First-principles data

B_Si–H complex near the SiO₂/Si(001) interface (model 3), in the silicon, 3.5 Å away from interface 1 / DFT-HSE06 (remark: one site in one model; not checked against measurements) / E(products) − E(reactants) for passivation by atom exchange with molecular H₂, with εF at silicon midgap: 0.03 eV
F on N's site with added H near the interface of Si3N4 on the polar faces of GaN, 1.2 Å from the Si₃N₄/Ga-face GaN(0001) interface (interface 1), on the GaN side / DFT-r2SCAN (remark: one site in one model; its depth differs with its charge; not checked against measurements) / ΔE_rxn for passivation at EF = (EC + EV)/2 of GaN (molecular H₂ reservoir, negative = exothermic): 0.06 eV
P on Si's site with added H near the interface of HfO2/SiO2 on Si(001), depth 3.1 Å in the Si, upper (001) face against SiO₂, interface 1 / DFT-HSE06 (remark: one site in one model; the passivant doesn't stay bonded at the defect; not checked against measurements) / E(products) − E(reactants) for passivation by atom exchange with molecular H₂, with εF at silicon midgap: 0.91 eV
oxygen-vacancy–hydrogen complex near the interface of an amorphous HfO₂ film on amorphous Al₂O₃, in the amorphous HfO₂, 1.9 Å away from interface 1 / DFT-r2SCAN (remark: one site in one model; the defect moves or rebonds away from this site; a lower structure may be missing; not checked against measurements) / ΔE_pass relative to H₂ molecules, EF at mid-gap of a-HfO₂ (negative = exothermic): 0.95 eV